Relaxed structures from a DFT study of an O vacancy near the interface of Al2O3 on In-terminated InP(001)

They can include metastable forms and reference structures, such as a clean host or a free molecule. Learned potentials proposed many of the starting structures, and made any amorphous part.

A periodic cell (Al116H4In112O195P96, charge +1, net moment 1 μB), relaxed in HSE06:
523
Lattice="11.8136 11.8136 0 -11.8136 11.8136 0 0.3338 0.4991 31.6408" pbc="T T T"
In -5.447 5.653 0.019
In -0.286 6.327 0.118
O -3.902 10.815 0.111
O 7.831 10.836 0.097
In -11.33 11.953 0.069
In -2.822 14.83 0.149
In 2.709 15.056 0.125
In -5.319 17.492 0.125
In -2.826 3.088 0.177
In 2.727 3.33 0.223
In -0.31 18.106 0.173
In -5.723 11.812 0.439
In 0.394 11.763 0.419
In 6.072 11.909 0.457
In 3.158 8.961 0.605
In -2.959 9.136 0.866
In 8.907 9.245 0.881
In -8.909 9.098 0.969
P 4.534 4.71 1.578
P 4.466 16.513 1.564
P -1.498 4.684 1.676
P 1.485 7.435 1.705
P -4.39 13.561 1.711
P 7.431 13.614 1.728
P -1.536 16.447 1.7
P 1.536 1.719 1.808
P -4.543 7.431 1.775
P 7.352 7.486 1.811
P 1.555 13.51 1.827
P 4.547 10.566 1.939
P 10.624 10.776 1.86
P 1.348 19.239 1.851
P -7.273 10.619 2.027
P -1.276 10.628 1.971
In 0.012 3.211 3.179
In -2.96 6.078 3.249
In 3.077 6.078 3.191
In 8.968 12.122 3.219
In 0.008 15.011 3.187
In -5.902 15.056 3.169
In 5.884 15.088 3.156
In 3.058 17.887 3.21
In 0.154 9.018 3.29
In -2.885 12.116 3.256
In 2.995 12.074 3.34
In -2.94 17.893 3.283
In 0.035 20.929 3.316
In -5.854 8.975 3.365
In 5.972 8.989 3.355
In -8.839 12.145 3.369
P -1.437 1.785 4.744
P -4.429 4.636 4.74
P 1.555 4.634 4.67
P -1.418 7.556 4.692
P -4.331 10.543 4.7
P 7.493 10.568 4.68
P 4.536 13.547 4.716
P -7.277 13.574 4.75
P -1.433 13.573 4.749
P -4.422 16.44 4.748
P 1.546 16.43 4.681
P -1.441 19.395 4.73
P -7.4 7.575 4.785
P 4.429 7.577 4.772
P 1.567 10.533 4.779
P -10.263 10.566 4.782
In 0.034 0.257 6.189
In -2.929 3.199 6.229
In 3.006 3.194 6.207
In -5.868 6.121 6.226
In 0.08 6.105 6.173
In 5.948 6.12 6.224
In -2.861 9.069 6.182
In 8.921 9.086 6.199
In -5.824 12.025 6.187
In 0.041 12.041 6.185
In 6.001 12.031 6.176
In -2.922 15.003 6.234
In 3.005 14.976 6.192
In 0.081 17.93 6.172
In -8.816 9.098 6.264
In 3.018 9.081 6.271
P 1.53 1.711 7.676
P -1.416 4.665 7.677
P 4.472 4.654 7.7
P -4.37 7.619 7.665
P 1.517 7.593 7.692
P 7.431 7.62 7.674
P -7.31 10.576 7.691
P -1.419 10.556 7.672
P 4.514 10.578 7.686
P 10.389 10.572 7.669
P -4.375 13.5 7.698
P 1.53 13.505 7.671
P 7.437 13.507 7.696
P -1.413 16.479 7.673
P 4.468 16.453 7.686
P 1.517 19.413 7.694
In -2.888 6.149 9.145
In 0.053 14.988 9.147
In -2.889 17.963 9.141
In 0.051 3.18 9.156
In 3.003 6.129 9.166
In -5.843 9.086 9.159
In 0.043 9.081 9.156
In 5.965 9.088 9.167
In -8.808 12.049 9.154
In -2.889 12.026 9.162
In 3.01 12.04 9.153
In 8.922 12.034 9.164
In -5.855 14.992 9.16
In 5.956 14.993 9.159
In 3.005 17.938 9.156
In 0.036 20.903 9.15
P -1.412 1.696 10.641
P -4.368 4.673 10.617
P 1.509 4.676 10.637
P -1.418 7.605 10.648
P 4.495 7.591 10.637
P -4.368 10.554 10.641
P 1.511 10.571 10.624
P 7.445 10.558 10.641
P -7.339 13.528 10.634
P -1.41 13.506 10.636
P 4.476 13.525 10.634
P -4.368 16.488 10.616
P 1.509 16.487 10.63
P -1.421 19.422 10.642
P 4.498 19.401 10.628
P 1.506 22.389 10.622
In 2.971 20.87 12.046
In -2.881 3.206 12.083
In 2.988 3.2 12.088
In 0.05 6.136 12.146
In 5.989 6.136 12.131
In -2.904 9.068 12.115
In 2.971 9.056 12.057
In 8.908 9.07 12.113
In 0.048 12.031 12.143
In 11.859 12.032 12.146
In -5.832 12.068 12.09
In 5.984 12.069 12.093
In -2.88 15.018 12.078
In 2.988 15.013 12.084
In 0.048 17.951 12.137
In 5.991 17.951 12.13
P -7.352 10.539 13.465
P 4.465 10.539 13.469
P 1.502 1.767 13.585
P -1.416 4.64 13.622
P 4.485 4.646 13.575
P -4.322 7.578 13.64
P 1.52 7.633 13.62
P 7.49 7.579 13.638
P -1.461 10.546 13.607
P 10.347 10.547 13.609
P -4.355 13.573 13.553
P 1.503 13.58 13.582
P 7.461 13.57 13.559
P -1.419 16.456 13.615
P 4.485 16.46 13.57
P 1.516 19.45 13.611
In -8.784 12.047 14.908
In 3.034 12.05 14.906
In 3.006 6.11 15.037
In -5.835 9.163 14.956
In 5.98 9.16 14.96
In -2.908 12.095 15.046
In 3.002 17.926 15.026
In -0.04 9.034 15.107
In 8.907 12.095 15.056
In -5.869 14.982 15.06
In 0.025 15.004 15.147
In 5.946 14.985 15.057
In -0.043 20.848 15.106
In 0.024 3.186 15.157
In -2.855 6.071 15.161
In -2.863 17.883 15.157
P 4.599 7.582 16.441
P 1.411 10.739 16.378
P -7.174 13.278 16.447
P 4.642 13.281 16.445
P 4.593 19.396 16.429
P 1.401 22.555 16.38
P -4.548 10.767 16.455
P 7.268 10.759 16.465
P 1.566 4.684 16.581
P -1.423 13.464 16.624
P 10.395 13.458 16.638
P -4.392 16.389 16.63
P 7.426 16.388 16.626
P 1.56 16.506 16.571
P -1.316 7.45 16.728
P -1.328 19.265 16.722
In 2.946 20.916 17.448
In -3.014 9.109 17.515
In 2.954 9.107 17.456
In 8.798 9.105 17.541
In 3.036 14.743 17.638
In -8.777 14.731 17.654
In -5.508 6.428 17.945
In 6.308 6.426 17.962
In 0.302 12.266 18.149
In -2.998 14.78 18.143
In 8.818 14.783 18.146
In 0.301 0.442 18.176
In 0.483 6.151 18.44
O 1.495 7.935 18.391
In 0.455 17.971 18.424
O 1.466 19.757 18.367
In 6.033 12.15 18.452
In -5.792 12.152 18.456
O -4.541 8.107 18.571
O 7.279 8.097 18.607
O 1.491 2.025 18.784
O 1.49 13.847 18.767
O -4.07 13.205 19.14
O 7.753 13.202 19.144
O -7.42 15.117 19.173
O 4.404 15.128 19.15
H -2.233 4.02 19.287
O -9.148 10.12 19.309
O 2.681 10.118 19.326
O -3.198 10.207 19.345
H -2.23 15.83 19.28
O 8.608 10.21 19.365
O 3.333 5.974 19.692
O 3.342 17.801 19.672
Al 1.31 8.983 19.774
O -6.199 10.25 19.8
O 5.619 10.239 19.828
O -7.52 12.481 19.766
O 4.308 12.48 19.759
Al 1.284 20.799 19.754
O 0.672 4.588 19.907
Al -4.7 9.285 19.892
Al 7.118 9.28 19.925
O 0.658 16.411 19.887
O 6.033 17.633 19.949
Al 4.55 4.805 20.014
O -0.391 9.343 20.022
Al 4.558 16.633 19.993
O -5.792 17.626 19.966
O -0.416 21.158 20.024
O -0.32 11.787 20.062
O 11.496 11.785 20.094
Al 1.093 2.909 20.243
Al 1.089 14.735 20.222
Al -1.736 10.638 20.314
Al 10.07 10.644 20.338
Al -7.865 10.832 20.324
Al 3.963 10.833 20.334
O -0.102 6.943 20.644
O -0.133 18.761 20.631
Al 4.354 14.047 20.726
Al -7.471 14.028 20.755
Al -3.89 13.224 20.949
O -0.429 2.451 21.014
Al 7.928 13.223 20.954
O -0.431 14.271 21
O 2.249 8.326 21.141
O -5.603 13.982 21.122
O 6.223 13.992 21.118
Al 3.042 18.614 21.144
O 2.224 20.133 21.109
O 2.555 2.918 21.249
Al 3.041 6.794 21.158
O 2.555 14.74 21.221
O -2.321 12.253 21.327
O 9.488 12.253 21.344
Al 0.409 5.483 21.39
O -4.691 8.224 21.357
O 7.114 8.214 21.394
Al 0.402 17.309 21.372
Al -5.654 6.707 21.519
Al 6.157 6.694 21.535
Al -0.872 8.333 21.506
Al -0.889 20.145 21.515
O -2.271 9.54 21.608
O -7.102 15.819 21.604
O 4.713 15.822 21.578
O -2.292 21.353 21.63
O -3.318 14.864 21.68
O 8.498 14.863 21.696
Al -0.478 12.592 21.761
Al 11.336 12.594 21.802
O -8.676 10.648 21.991
O 3.139 10.653 22.019
Al -1.593 3.228 22.128
O -4.542 11.96 22.143
O 7.261 11.952 22.145
Al -1.594 15.064 22.112
Al -5.158 15.468 22.113
Al 6.661 15.48 22.117
O 2.061 17.452 22.122
O 4.5 18.716 22.132
O 2.067 5.639 22.159
O 4.498 6.889 22.156
O 4.248 13 22.323
O -0.933 4.865 22.384
O -7.571 12.973 22.36
O -0.929 16.695 22.378
O 1.193 12.713 22.537
O -4.919 17.233 22.54
O 6.877 17.246 22.539
Al 3.019 4.053 22.611
O -2 7.38 22.627
O -10.618 12.705 22.571
Al 3.022 15.889 22.577
Al 2.114 21.069 22.626
Al -3.391 8.57 22.658
Al 8.414 8.556 22.694
O 0.307 9.042 22.7
Al 2.125 9.255 22.667
O -2.009 19.188 22.65
O 0.295 20.854 22.701
Al -5.894 12.879 22.821
Al 5.915 12.887 22.801
Al -2.898 11.517 23
Al 8.902 11.503 23.015
Al -8.998 12.132 23.013
Al 2.826 12.179 22.957
O -0.997 11.458 23.198
O 10.795 11.451 23.22
O -0.898 2.287 23.459
O -0.894 14.146 23.453
Al -1.643 5.984 23.597
O -5.341 14.484 23.567
O 6.455 14.48 23.566
Al -1.591 17.813 23.634
O 1.54 3.72 23.778
O 2.862 8.087 23.821
O -3.335 9.982 23.845
O 1.571 15.537 23.761
O 2.849 19.918 23.781
O 4.079 4.734 23.898
Al 3.757 6.53 23.94
O 8.463 9.967 23.873
Al 0.961 13.863 23.927
O 4.1 16.564 23.861
Al 0.97 2.029 23.968
O -4.278 7.713 23.988
O 7.528 7.684 24.047
Al -0.092 10.21 23.985
Al 3.784 18.381 23.963
Al -0.093 22.025 23.993
Al -4.648 6.023 24.236
O -3.022 12.919 24.158
O 8.756 12.908 24.169
Al -4.546 17.778 24.217
O 1.735 22.143 24.239
O 1.719 10.244 24.326
O -2.944 5.196 24.443
O -2.895 16.975 24.448
O 2.743 13.022 24.524
O -0.193 6.368 24.587
O 6.069 12.244 24.596
O -5.691 12.253 24.6
O -9.067 13.06 24.558
O -0.145 18.168 24.6
Al 7.255 13.542 24.803
Al -4.519 13.558 24.792
Al 1.097 5.099 24.865
O 5.21 6.77 24.913
Al 1.143 16.919 24.863
O 5.269 18.668 24.863
Al 10.213 13.446 25.115
Al -1.585 13.495 25.102
Al 2.348 20.779 25.242
Al 2.355 8.875 25.303
Al 8.117 8.948 25.31
Al -3.768 8.969 25.264
O 0.188 1.438 25.435
O 2.519 5.973 25.388
O -0.926 9.547 25.398
O 0.193 13.263 25.391
Al 4.988 16.366 25.37
Al -6.821 16.516 25.43
O -5.062 16.611 25.441
O 6.726 16.576 25.402
O 2.573 17.779 25.375
O -0.89 21.376 25.426
O 6.262 9.548 25.623
O -5.545 9.585 25.587
O -2.523 7.588 25.782
Al -0.683 7.728 25.802
O -2.442 19.398 25.782
Al -3.377 4.128 25.904
Al -3.344 15.953 25.943
Al -0.506 19.579 25.878
O -1.686 3.32 25.98
Al 3.655 13.21 26.037
O -1.648 15.148 26.029
Al 5.367 8.105 26.061
Al -6.469 8.167 26.073
Al 6.006 11.246 26.069
Al -5.757 11.274 26.084
Al -8.157 13.28 26.076
O 4.591 14.767 26.106
O -4.023 14.32 26.237
O -7.281 14.894 26.16
O 7.741 14.304 26.253
O 1.189 20.133 26.372
O 3.672 20.584 26.363
O 0.956 4.312 26.462
O 1.084 8.429 26.478
O 3.657 8.583 26.471
O -2.132 12.318 26.508
O 9.654 12.276 26.509
O 1.01 16.12 26.451
O 4.477 11.783 26.751
O -7.243 11.907 26.764
O 8.504 9.722 26.92
O -3.338 9.765 26.857
Al 10.204 10.522 26.905
Al -1.712 10.576 26.855
Al 0.732 12.793 26.949
Al 0.708 0.987 27.017
O 4.487 17.148 26.98
Al 2.565 5.084 27.128
O 4.44 5.429 27.096
O 0.249 11.168 27.117
Al 2.6 16.941 27.12
Al -0.478 3.59 27.246
O -0.81 6.55 27.178
O -5.278 7.463 27.246
O -0.758 18.362 27.208
O 0.192 23.003 27.249
Al -2.592 6.648 27.271
O -9.463 13.271 27.32
O 2.347 13.31 27.254
Al -0.398 15.406 27.259
Al -2.515 18.463 27.271
O 6.445 7.507 27.357
O -4.871 12.097 27.449
O 6.839 12.065 27.442
O -3.226 5.041 27.455
O -3.223 16.879 27.481
Al 8.339 13.088 27.603
Al -3.402 13.158 27.629
Al 0.568 9.613 27.724
Al 2.554 19.923 27.744
Al 4.796 15.449 27.858
Al -7.06 15.515 27.923
Al 2.748 8.015 27.952
O -0.247 13.799 28.037
O -0.329 2.007 28.058
O 1.901 6.449 28.082
O 1.896 18.261 28.103
O -1.057 9.368 28.203
Al -4.181 8.896 28.261
Al 7.606 8.864 28.305
O 3.07 15.651 28.312
Al 5.526 18.134 28.256
O 3.007 3.82 28.369
Al 5.528 6.358 28.411
O -1.046 21.257 28.428
Al 0.229 6.141 28.513
O 4.128 19.365 28.507
Al 5.232 12.142 28.569
Al -6.423 12.237 28.556
O -6.964 13.941 28.64
O 4.81 13.875 28.609
O 6.125 16.425 28.628
Al 0.247 17.964 28.563
O -3.013 7.502 28.693
O -5.735 9.668 28.674
O -5.72 16.484 28.716
O -3.012 19.303 28.678
O -0.195 4.455 28.815
O 1.972 9.487 28.768
O 6.025 9.705 28.821
O -3.419 14.502 28.792
O 8.541 14.484 28.752
O -0.168 16.26 28.829
O 1.966 21.373 28.839
Al 0.363 22.205 28.784
O 4.127 7.54 28.902
Al 2.996 13.836 28.889
Al 7.842 16.048 28.926
Al -8.78 13.755 28.95
Al -3.993 16.096 28.959
O 9.131 12.128 29.054
O -2.453 12.189 29.096
O 3.431 11.986 29.305
O -8.115 11.974 29.35
Al 10.578 13.058 29.422
Al -0.925 12.974 29.464
Al -6.677 8.533 29.573
Al -1.776 8.456 29.616
O -0.274 7.207 29.74
O -3.262 9.64 29.68
Al -1.827 20.224 29.688
Al 5.224 8.562 29.811
O 8.442 9.559 29.776
Al 2.043 11.051 29.763
O -0.363 18.937 29.816
O -5.761 7.054 29.944
Al -8.804 10.526 29.949
O 0.381 11.838 29.942
O -0.084 23.549 29.904
Al 7.939 11.215 29.988
Al -3.701 11.291 29.987
O 6.327 12.043 30.05
O -5.32 12.083 30.02
O 1.697 2.161 30.138
O 6.197 7.115 30.054
Al 0.528 3.5 30.165
O 1.813 14.189 30.159
Al 0.532 15.375 30.225
O -3.746 4.808 30.633
O -0.952 2.514 30.72
O -7.69 9.365 30.696
O -0.89 14.303 30.73
O -3.706 16.641 30.667
H -7.59 14.902 30.806
H 4.4 14.901 30.884
O 1.251 4.756 31.171
O 1.237 16.633 31.239
O -1.452 8.442 31.375
O -9.719 10.861 31.404
O -1.462 20.263 31.434
O 2.111 10.758 31.476
